Simulation summary

optPBE-vdW gives a (100)-oriented surface of AlSb (aluminum antimonide) (P42/mnm, no. 136) (thickness t = 7.5 Å) an electron affinity χ of 4.7 eV. Experiment gives AlSb (cubic, F-43m) an electron affinity of 3.6 eV.